Simulation summary

cubic double perovskite Sr2AlTaO6, vanadium-on-aluminum substitution, substituted fraction x = 1/4 / HSE06 hybrid DFT (remark: doubtful) / calculated largest energy gap near the Fermi level 2.209 eV
orthorhombic BaMg5Ga2 intermetallic (Immm), (100) face, slab thickness = 11.2 Å / optB88-vdW / electron work function 3.56 eV
orthorhombic VFe2SnPb2 intermetallic (Amm2) / GAM (remark: doubtful: it includes the strain energy of another functional's geometry) / mixing energy relative to VFe2Sn3 and VFe2Pb3 in the Cmmm structure 2.287 meV per atom
SrNiCuGa (R3m), Ba substituting for Sr, 1 in 8 / r2SCAN meta-GGA / density of states within about 0.4 eV of the Fermi energy 0.516 states/eV per atom
TaNb4Si3 (I4/mcm), (100) surface, 10.0 Å film / BEEF-vdW / density of states within about 0.2 eV of the Fermi energy 0.814 states/eV per atom
rhombohedral Ti3Co4Cu intermetallic (R-3m), neutral point defect V_Co (next to 6 Co, 1 Cu and 7 Ti), relative to the pure elements, supercell of 32 atoms / DFT-LDA (remark: doubtful: it includes the strain energy of another functional's geometry) / energy of formation 1.59 eV
tetragonal NaBaAgSnS4 (I-4), neutral point defect V_S, relative to the pure elements, supercell of 32 atoms / DFT (PBEsol) / energy of formation 1.48 eV
Gd2Si2O7 (P21/c) / HSE06 hybrid DFT / calculated band gap Eg 6.45 eV
orthorhombic Pt5Ag3 intermetallic (Cmmm) / r2SCAN meta-GGA / cell length a 7.800 Å / b 8.150 Å / lattice constant c 3.996 Å
orthorhombic CdHg2S3 (cadmium mercury sulfide) (Cmc21), point defect Cu_Hg, substituted fraction x = 1/12 / r2SCAN+D4 / calculated largest energy gap near the Fermi level 0.333 eV / calculated highest occupied to lowest unoccupied eigenvalue gap 0.000 eV
tetragonal MgScHfFe intermetallic (P4mm), (110) face, slab thickness = 10.8 Å / mTASK / density of states within about 0.2 eV of the Fermi energy 0.424 states/eV per atom
orthorhombic La2Ir5Ni5 intermetallic (Pmmm), point defect Pt_Ir (next to 4 Ir and 4 Ni), substituted fraction x = 1/10 / r2SCAN-L (remark: doubtful: it includes the strain energy of another functional's geometry) / substitution energy E_sub -0.34 eV
double perovskite La2CoPtO6 / HSE06 hybrid DFT / net magnetization 0.30 Bohr magnetons per atom
trigonal HfNb5C3N3 (P3m1), neutral point defect C_N (site 2 of 3), periodic cell with 48 atoms / AM05 / density of states within about 0.4 eV of the Fermi energy 0.350 states/eV per atom
trigonal Ti3WAl2C2 (titanium tungsten aluminum carbide) (P3m1), (11-20) face, slab thickness = 6.0 Å / HSE06 hybrid DFT / density of states within about 0.2 eV of the Fermi energy 0.364 states/eV per atom
hexagonal Nb2Mn3Al intermetallic (P63/mmc) / DFT (PBEsol) / net magnetization 0.27 Bohr magnetons per atom